First-principles data

At the DFT-PBE level, rhombohedral TiLa2PbO6 in R-3 (at 3 gigapascals) shows a mean atomic volume of 14.9 Å3/atom.

According to DFT-PBEsol, rhombohedral AlGa3P3As in R3m ((11-20) biaxial strain, ε = -1.5%) has an electron effective mass m* of 0.39 m_0.